Computed values

Bi2NPPb4 (space group Amm2) by PET-MAD-S 1.6 (machine-learned potential) => cell volume per atom 27.4 Å³/atom
AlB3N4 (space group Imm2), at a pressure of 8 GPa by PBE+D3 (remark: doubtful) => mh* (harmonic average over directions) 1.122 m₀
ordered AlP0.75Sb0.25 (space group Cm) by PET-OMat-S (machine-learned potential) => heat of formation -0.46 eV/atom
gallium aluminum indium antimonide Ga2AlInSb4 (space group Pmm2), +1.5% uniaxial strain parallel to [010] by DFT (PBE) (remark: doubtful) => ΔE vs. the undeformed cell 1.369 meV/atom
CsCl-type AgMg by DFT (PBE) (remark: without LO-TO splitting) => highest optical phonon frequency at Γ 196 cm⁻¹
titanium tantalum aluminum carbide TiTaAlC (space group P-6m2) by PET-OMAD-S (machine-learned potential) => heat of formation -0.71 eV/atom
silver antimony selenide (AgSbSe2) (space group P4/mmm), +1.5% uniaxial strain parallel to [110] by r2SCAN+D4 => cell volume per atom 23.4 Å³/atom
InNbS2Se2 (space group Pm), +1.5% uniaxial strain parallel to [001] by PBE+rVV10L (remark: doubtful) => mean density of states in a window of roughly ±0.2 eV centred on EF 0.234 states/eV per atom